[PBEsol] LaMoO4 (lanthanum molybdenum oxide) (space group I41/amd, No. 141), in the unit cell of GdMoO4: mean nearest-neighbor separation = 1.893 Å, average distance from the La site to its 8 nearest neighbors = 2.413 Å
[PBEsol+DMFT] W-Ag-Ni compound WAg2Ni2 (space group C2/m, No. 12), -1% (001) biaxial strain: largest lasting magnetic moment of any d shell in the paramagnetic regime = 0.038 Bohr magnetons, maximum equal-time d-shell moment = 1.031 Bohr magnetons, mass enhancement factor = 1.154
[TM] pyrochlore Bi2Sn2O7 (space group Fd-3m): enthalpy of formation = -1.66 eV/atom
[PBEsol] ZrCuSi (zirconium copper silicide) (space group P63/mmc, No. 194): volume = 15.4 A^3/atom
[r²SCAN] SrCaIrGaO6 (space group Cm), -2% uniaxial strain along [001]: maximum atom-resolved spin moment = 1.103 Bohr magnetons, energy relative to the unstrained structure = 3.226 meV/atom, uniaxial tensile stress (negative in compression) = -4.274 GPa
[DD-r2SCANH] C4H8N2O3 (space group P21), at 3 GPa: calculated minimum vertical band gap = 8.283 eV
[PET-MAD-S 1.6 (machine-learned potential)] IrPTe (space group P21/c, No. 14): volume = 19.4 A^3/atom
[r²SCAN] Li-Ni-In compound Li2NiIn (space group F-43m, No. 216): compression modulus = 61 GPa
[MACE-MPA-0 (machine-learned potential)] Mn2Pd5Si (manganese palladium silicide) (space group Pbam, No. 55) (remark: not the ground state; without LO-TO splitting): highest Γ-point phonon frequency = 286 cm⁻¹
[r2SCAN+D3(BJ)] Li2TiCl6 (lithium titanium chloride) (space group P-31m, No. 162) (remark: doubtful): electron effective mass = 4.36 m₀
[PBEsol] La2O5Si (space group C2/c, No. 15), -1.5% (001) biaxial strain: lowest ω_opt(Γ) (< 0 if imaginary) = 43.01 cm⁻¹, average electronic part of the relative permittivity = 3.635, zero-frequency electronic refractive index (directional average) = 1.907 [measured: unstrained La2O5Si (P21/c): refractive index 1.855 (at 589 nm, middle principal value)]
[PBEsol+DMFT] CaMn2P2 (calcium manganese phosphide) (space group I4/mmm, No. 139), +1% biaxial strain parallel to (001), zero out-of-plane strain: largest lasting magnetic moment of any d shell in the paramagnetic regime = 1.007 Bohr magnetons, maximum equal-time d-shell moment = 2.119 Bohr magnetons, mass enhancement factor = 2.356
[PBEsol] CdNa2SSe3Sn (space group Cm, No. 8): crystallographic density D_x = 3.884 g/cc, mean nearest-neighbor separation = 2.556 Å, a = 8.217 Å, unit-cell parameter b = 8.349 Å, lattice constant c = 7.867 Å, cell angle beta (conventional cell) = 120.1 °
[SevenNet-l3i5 (machine-learned potential)] Cu-In-Sn compound CuInSn6 (space group R-3, No. 148) (remark: doubtful: it relaxed to a cell whose proportions differ from the given one's by over 8%): compression modulus = 43 GPa
[PBEsol] Al5N2P2Sb (space group R3m, No. 160): enthalpy of formation = -0.43 eV/atom
[mBEEF] V-Cr compound V5Cr3 (space group P4/mmm, No. 123): calculated electronic band gap = 0.00 eV
[r²SCAN] AsIn4N2Sb (space group P-4m2, No. 115): crystallographic density D_x = 6.264 g/cc, mean nearest-neighbor separation = 2.359 Å, a = 3.943 Å, lattice constant c = 11.66 Å, average distance from the In site to its 2 nearest neighbors = 2.254 Å
[r2SCAN+D3(BJ)] HfNF (space group R-3m): static dielectric constant κ = 20.1
[PBEsol] Cd2Fe3Ge (cadmium iron germanide) (space group R-3m, No. 166): volume = 14.3 A^3/atom
[PET-MAD-S 1.6 (machine-learned potential)] Mg2S2Te3Zn3 (space group R3m, No. 160): enthalpy of formation = -0.91 eV/atom
[M05-2X] Al4SSe4Te (space group Pmm2, No. 25), -1.5% (100) biaxial strain: calculated minimum vertical band gap = 5.614 eV
[r²SCAN] HfW3O8 (hafnium tungsten oxide) (space group C222, No. 21): enthalpy of formation = -2.29 eV/atom
[PBEsol] Co3Pd2Fe3 (space group P3m1): crystallographic density D_x = 9.665 g/cc, mean nearest-neighbor separation = 2.487 Å, a = 2.593 Å, lattice constant c = 16.44 Å, avg. 1NN shell distance (Fe site) = 2.548 Å
[HSE06] Eu-Mg-Y compound Eu3Mg4Y (space group P4/mmm, No. 123): compression modulus = 24 GPa